magnesium germanium nitride (MgGeN₂) (space group R3m), +1.2% biaxial strain parallel to (0001) by GGA-PBEsol -> strain normal to the (0001) plane -0.470 %
LiGaSe2 (space group I-42d) by r²SCAN -> mean electron mass 0.28 m_e